DFT results

1. ordered Sn2.5Si0.5Pb2 [R3m]: HSE06 calculated electronic band gap 0.00 eV
2. Pb6S5Se [C2/m]: AM05 (remark: doubtful: it includes the strain energy of another functional's geometry) E_form -0.49 eV/atom
3. Sc2In2Ga3N7 [R3m]: optPBE-vdW mh* (harmonic average over directions) 0.596 m₀
4. LaRu2B2 [Fddd]: HSE06 frequency of the lowest Γ-point optical mode (negative values denote imaginary frequencies) 81.26 cm⁻¹
5. LiNbS3 [R3c]: PBEsol frequency of the lowest Γ-point optical mode (negative values denote imaginary frequencies) 36.18 cm⁻¹
6. Li2PbF6 (lithium hexafluoroplumbate) [P-31m]: optB86b-vdW CBM effective mass 0.88 m₀
7. ScAl2N3 [P-6m2], +1.5% uniaxial strain along [1-100]: r²SCAN (remark: without LO-TO splitting) highest-frequency Γ mode without LO–TO splitting 806 cm⁻¹
8. Ti2GaSb3 [P-4m2]: r²SCAN out-of-plane (c-axis) ρλ product 86.62 10⁻¹⁶ Ω m²
9. SrHgIn2Ge [I4mm], -0.8% biaxial strain in the (110) plane: HSE06 volume 26.7 A^3/atom
10. Cu3Au-type TiPt3: r²SCAN+SOC (remark: doubtful) mean density of states in a window of roughly ±0.2 eV centred on EF 0.369 states/eV per atom
11. CaAu2Ga3 [P6/mmm]: r²SCAN+SOC mean density of states in a window of roughly ±0.2 eV centred on EF 0.280 states/eV per atom
12. RhCu2Al [P4/mmm]: r²SCAN E_form -0.46 eV/atom
13. Ti4TaV3Mn2 [Amm2], +1% uniaxial strain along [100]: r²SCAN frequency of the lowest Γ-point optical mode (negative values denote imaginary frequencies) 82.77 cm⁻¹
14. BeZnTe2 [Pmn21]: vdW-DF2 E_form -0.43 eV/atom
15. WMoGa [I4mm]: PBEsol product of resistivity and electron mean free path, averaged over directions 9.429 10⁻¹⁶ Ω m², (ρλ)_ab 10.61 10⁻¹⁶ Ω m², out-of-plane (c-axis) ρλ product 7.715 10⁻¹⁶ Ω m², Voigt-Reuss-Hill Poisson ratio ν_VRH 0.311, speed of sound (longitudinal, polycrystalline) 5.291 km s⁻¹, transverse sound velocity vt of the polycrystalline aggregate 2.768 km s⁻¹
16. Pb3Ge2Se2Te3 [Imm2]: PBEsol E_form -0.28 eV/atom
17. Sn3SiGe3C3 [Cm]: HSE06 (remark: doubtful: the cell and its end members may not have kept one structure) E_mix (ref. Sn3Si4C3 and Sn3Ge4C3, both Cm) 51.88 meV per atom
18. K2PdCl4 [P4/mmm]: r²SCAN D_calc 2.664 g/cm³, mean nearest-neighbor separation 2.578 Å, lattice constant a 7.062 Å, c-axis length 4.080 Å, mean Pd-site bond distance (CN = 4) 2.317 Å [measured: density 2.67 g/cm³ (flotation), a = 7.054, c = 4.108 Å (tetragonal)]
19. KInS [P21/m]: HSE06 calculated smallest valence-to-conduction band gap at the same k-point 1.807 eV
20. MgTiCu2 [Fm-3m]: PET-OMAD-S (machine-learned potential) bulk modulus B 108 GPa
21. Ta3P5 [Cmcm]: HSE06 volume 18.5 A^3/atom
22. rhombohedral antimony telluride, +1.6% uniaxial strain along [1-100], other dimensions held: r²SCAN0+SOC calculated electronic band gap 0.56 eV [measured: unstrained Sb2Te3 (R-3m): band gap 0.3 eV (300 K)]
23. IrSbS [Pca21]: PBEsol calculated smallest valence-to-conduction band gap at the same k-point 1.468 eV
24. Ni9Fe2Sn [Immm]: PBEsol volume 11.2 A^3/atom